DFT results

m-hafnium oxide, substitutional Ti on the Hf site (TiHf), total spin moment of 1 μB in the -1 charge state and 2 μB in the -2 charge state by HSE06 + one-dimensional multiphonon theory (remark: such values missed their lab check badly, and real capture can be far faster) -> direct non-radiative multiphonon capture cross-section for electrons at room temperature, defect initially in charge state -1 2.1e-17 cm², direct non-radiative multiphonon capture cross-section for electrons at 150 K, defect initially in charge state -1 4e-18 cm², direct non-radiative multiphonon capture cross-section for electrons at 450 K, defect initially in charge state -1 4.8e-17 cm², nonradiative electron capture coefficient at room temperature, direct multiphonon emission, for a center initially in charge state -1 1.9e-10 cm³/s, activation energy of the electron capture cross-section near 300 K, charge state -1 0.06 eV
4H-silicon carbide (#186), substitutional Ir on the Si site (IrSi), Si(h) site, total magnetization 2 μ_B (q = -1) and 3 μ_B (q = -2) by r²SCAN + one-dimensional multiphonon theory with HSE06 coupling (remark: such values missed their lab check badly, and real capture can be far faster) -> direct non-radiative multiphonon capture cross-section for electrons at room temperature, defect initially in charge state -1 2.8e-17 cm²
GaN (gallium nitride), Ag in an interstitial position (Agᵢ), total spin moment of 1 μB in the +2 charge state and 0 μB in the +1 charge state by r²SCAN + one-dimensional multiphonon theory with HSE06 coupling (remark: one charge would lose its carrier to a band; such values missed their lab check badly, and real capture can be far faster) -> direct multiphonon-emission cross section for valence-band hole capture at room temperature, q = +1 3.4e-21 cm²
beta-silicon nitride, substitutional C on the N site (CN), on N bonded to 3 Si at 1.73 Å on average, magnetization 1 μB per cell at charge 0 and 0 μB per cell at charge -1, not the lowest-energy form at charge -1 by HISS + one-dimensional multiphonon theory with HSE06 coupling (remark: other routes probably dominate; such values missed their lab check badly, and real capture can be far faster) -> direct multiphonon-emission cross section for valence-band hole capture at room temperature, q = -1 6.5e-21 cm²